Simulation summary

| Crystal | Space group | System | Theory | Remark | Log10 of the solubility in Ar atoms per host atom (100 °C) | Log10 of the solubility in Ar atoms per host atom (400 °C) | Log10 of the solubility in Ar atoms per host atom (800 °C) |
|---|---|---|---|---|---|---|---|
| cubic Rh | Fm-3m | Ar bound to a monovacancy, vacancies in equilibrium, under 1 bar of Ar, if no compound forms | r2SCAN meta-GGA | not checked against measurements | -102.1 | -59.4 | -39.6 |
| cubic Cu | Fm-3m | Ar bound to a monovacancy, vacancies in equilibrium, under 1 bar of Ar, if no compound forms | r2SCAN meta-GGA | not checked against measurements | -88.0 | -51.6 | -34.7 |
| cubic RuAl intermetallic | Pm-3m | Ar interstitial defect, under 1 bar of Ar, if no compound forms | RPBE on rescaled r2SCAN geometries | not checked against measurements; the small cell strains the interstitial, raising its energy | -163.5 | -93.4 | -60.9 |